1. OH adlayer on the Si-terminated IrSi(011) surface (axes b < a < c), 1.57 nm² cell: rev-vdW-DF2 (remark: the surface itself rearranges; at best metastable in rev-vdW-DF2) work function Φ at 12.7 nm⁻² 4.74 eV, average Bader charge per adsorbate at a coverage of 12.7 nm⁻² -0.73 e